{"formula": "RuH2(PF3)2* dissociation to RuH(PF3)2* + H* on the RuAl(110) surface exposing both Al and Ru", "xc": "rev-vdW-DF2", "remark": "this method puts whole depositions too far uphill; a bond is so stretched that an adsorbate may be little more than its pieces; a ligand is bound by another atom than usual", "reaction energy E_rxn, non-interacting separate adsorbates [eV]": -0.05}
{"formula": "reaction cyclo[C(CH3)(CHC(CH3)(O))OSi]* → SiOC(CH3)(CHC(CH3)(O))* on Rh(100)", "xc": "RPBE//rev-vdW-DF2", "remark": "not checked against measurements", "reaction energy E_rxn, non-interacting separate adsorbates [eV]": 0.29}